{"formula": "ligand-exchange intermediate for Hf(CH3O)4(g) + Al(CH3)3(g) → Hf(CH3O)3(CH3)(g) + Al(CH3O)(CH3)2(g)", "case": "singlet, with both the old and the new bonds", "xc": "ωB97X-D3(BJ)", "Hf-O distance (bond that the reaction breaks) [Å]": 2.09, "Hf-O Mayer bond order (bond that the reaction breaks)": 0.60, "Al-C distance (bond that the reaction breaks) [Å]": 2.04, "Al-C Mayer bond order (bond that the reaction breaks)": 0.78, "Hf-C distance (bond that the reaction forms) [Å]": 2.61, "Hf-C Mayer bond order (bond that the reaction forms)": 0.31}
{"formula": "Si2CN4 (silicon carbodiimide nitride)", "sg": "Aea2", "case": "hydrogen at an interstitial site (H_i), with the pure elements as reservoirs", "xc": "HSE06", "remark": "a lower state may be missing; not checked against measurements", "formation energy with Fermi level in mid gap [eV]": 1.00, "most stable charge with Fermi level in mid gap [e]": -1, "formation energy with Fermi level at valence band top (charge +1) [eV]": -1.71, "formation energy with Fermi level at valence band top (charge -1) [eV]": 3.91}
{"formula": "amorphous Si3N4 surface with 4.3 NH2 nm⁻² and 4.3 NH nm⁻²", "case": "inhibitor layer of methanethiol (bound by MeSH + NH2* → CH3S* + NH3), 1.16 nm² cell, 0.9 molecules per nm²", "xc": "r2SCAN+rVV10", "remark": "one patch of a glass that a learned potential made; the slab has a lower form; this layer may not form", "fraction of the surface covered by the molecules' van der Waals spheres": 0.16, "diameter of the widest opening [Å]": 9.6, "mean height of the molecules' top atoms above the surface [Å]": 1.5}
{"formula": "a regular Hf atom (as a self-trapping site) near the interface of amorphous HfO2 on amorphous SiO2", "case": "1.7 Å into the amorphous HfO2 from interface 1, at a site bonded to 6 O", "xc": "HSE06", "remark": "one site in one model; this method missed its lab check", "effective correlation energy U (charge -1) [eV]": 0.38}
{"formula": "Al3Ti (titanium trialuminide)", "sg": "I4/mmm", "case": "(001) slab, outer planes as cut: Al2/AlTi/Al2/AlTi at depths of 0.0/2.2/4.3/6.5 Å, axes: 3.8 × 3.8 × 8.6 Å", "xc": "r2SCAN+rVV10//rev-vdW-DF2", "remark": "not checked against measurements", "work function [eV]": 4.29}
{"formula": "Si(100) 2×1 with both atoms of every dimer bearing one Cl", "case": "etch step (*Si)2GeCl2 + Cl2(g) → (*Si)GeCl3 + *SiCl (Cl2 breaking the Ge-Si back bond; once the site has reacted with 1 Cl2; Ge in place of the reacting Si atom), 1.18 nm² cell", "xc": "HSE06-D3(BJ)//r2SCAN+rVV10 with a CCSD(T) cluster correction", "remark": "r2SCAN+rVV10 missed its lab check on barriers; a lower path may exist; includes the strain of a crowded layer", "activation barrier (from the adsorbed state) [eV]": 0.89, "transition-state energy (relative to the separated reactants) [eV]": 0.72, "reverse barrier [eV]": 2.96, "overall barrier (largest rise from any state to a later one) [eV]": 0.89}
{"formula": "neutral S atom interacting with a neutral In atom in vacuum", "case": "lowest electronic state found, relative to the separate atoms", "xc": "scalar-relativistic LDA", "remark": "not checked against measurements", "interaction energy (0.25 Å apart) [eV]": 8308.7, "interaction energy (0.3 Å apart) [eV]": 5538.8, "interaction energy (0.35 Å apart) [eV]": 3820.4, "interaction energy (0.4 Å apart) [eV]": 2675.1, "interaction energy (0.5 Å apart) [eV]": 1425.7, "interaction energy (0.6 Å apart) [eV]": 834.9}
{"formula": "a C dangling bond (backed by three Si) with added H near the interface of SiO2 on 4H-SiC(11-20)", "case": "0.9 Å into the 4H-SiC from interface 2", "xc": "r2SCAN", "remark": "one site in one model; a lower structure may be missing; the same calculation in HSE06 missed its lab check", "passivation reaction energy (negative if exothermic) exchanging atoms with H2 molecules (Fermi level at mid-gap of 4H-SiC) [eV]": -1.92}
{"formula": "HfO2 (hafnia)", "sg": "Pca2_1", "case": "aluminum incorporated on the hafnium sublattice (Al_Hf), charge +1, spin 1, about C1 symmetry, nucleus: O with 1 Al at 1.94 Å and 3 Hf at 2.14 to 2.39 Å, 2.68 Å from the atom with the most spin", "xc": "HSE06", "remark": "a lower, rearranged state exists; the electron may be partly the host's own", "isotropic ¹⁷O hyperfine coupling a [MHz]": -2.35, "axial ¹⁷O hyperfine coupling b (A∥ = a + 2b) [MHz]": -3.37, "net spin on the atom (in its Voronoi cell) [electrons]": 0.037, "net s spin on the atom (in its PAW sphere) [electrons]": 0.001, "net p spin on the atom (in its PAW sphere) [electrons]": 0.034}
{"formula": "an adlayer of hfac on Ru(0001)", "case": "1.59 nm² cell, hfac: hexafluoroacetylacetonate", "xc": "rev-vdW-DF2", "remark": "not checked against measurements", "mean formation energy per adsorbate (0.6 per nm², against H2O(g), CH4(g), HF(g) and H2(g)) [eV]": 7.63, "mean formation energy per adsorbate (1.3 per nm², against H2O(g), CH4(g), HF(g) and H2(g)) [eV]": 7.63, "mean formation energy per adsorbate (1.9 per nm², against H2O(g), CH4(g), HF(g) and H2(g)) [eV]": 7.68, "mean formation energy per adsorbate (2.5 per nm², against H2O(g), CH4(g), HF(g) and H2(g)) [eV]": 8.15, "mean formation energy per adsorbate (3.1 per nm², against H2O(g), CH4(g), HF(g) and H2(g)) [eV]": 8.56}
{"formula": "H2S on 4H-SiC(0001) terminated by one OH group per surface Si atom", "case": "coverage 1.02 per nm², intact", "xc": "CCSD(T)-corrected RPA+rSE//r2SCAN+rVV10", "remark": "not checked against measurements; an idealized termination", "adsorption energy (negative if bound) [eV]": -0.20}
{"formula": "lone manganese atom on a free-standing one-layer 1H-MoSe2 membrane with one missing Se atom in the top face", "case": "where it lands from below", "xc": "r2SCAN+rVV10", "remark": "this method missed its lab check", "height above the sheet's mid-plane [Å]": -3.34}
{"formula": "CH4* → CH3* + H* on Al/Sc-terminated Al3Sc(111)", "xc": "r2SCAN+rVV10//rev-vdW-DF2", "remark": "the same calculation in rev-vdW-DF2 missed its lab check", "activation barrier from the adsorbed reactant [eV]": 1.45, "energy of the transition state relative to the gas-phase reactant [eV]": 1.25}
{"formula": "wurtzite Zn0.67Mg0.33O with Y on 4.17% of the cation sites and compensating vacancies on 2.08% of the cation sites", "case": "stress-free, one quasi-random Zn29Mg16Y2O48 cell, uniform polarization reversal through the layered hexagonal structure", "xc": "PBEsol", "remark": "not checked against measurements", "switching barrier [meV per formula unit]": 36.0, "energy of the reversed state relative to the start, with the dopants left in place [meV per formula unit]": 0.8}
{"formula": "interstitial H near the interface of amorphous Al2O3 on amorphous InGa3Zn2O8", "case": "0.6 Å into the amorphous InGa3Zn2O8 from interface 1, bonded to 1 O at charge +1, bonded to 1 Zn at charge -1, Fermi level at the VBM of amorphous InGa3Zn2O8, against H2 molecules", "xc": "r2SCAN", "remark": "one site in one model; its depth differs with its charge; not checked against measurements", "formation energy (charge +1) [eV]": -2.37}
{"formula": "clean W(110)", "case": "reaction WCl5 → WCl4* + Cl* at a full inhibitor layer of acetylacetone (enol) (bound by Hacac → C5H7O2* + ½ H2; 2.7 per nm²), 1.48 nm² cell, gas at 10 Pa", "xc": "transition-state theory on rev-vdW-DF2//r2SCAN+rVV10", "remark": "not checked against measurements; from a constrained structure, not a true saddle; the adsorbed precursor is ionized, so this holds only at about one per cell; the top may be a constrained point on the way into the layer; with estimated vibrations", "log10 of the rate constant of the reaction from the adsorbed state in s⁻¹ (400 °C)": 2.9}